{"formula": "BeCd3S2Se2", "sg": "P3m1", "xc": "GW (G₀W₀@PBEsol)", "calculated minimum direct band gap [eV]": 1.672}
{"formula": "cubic perovskite sodium magnesium fluoride", "xc": "GW (G₀W₀@PBE)", "calculated minimum direct band gap [eV]": 10.88}